Calculated properties

SnCs₃Te₃ (space group C2/c, No. 15); r2SCAN+rVV10; shear modulus: 8 GPa; tensile modulus: 20 GPa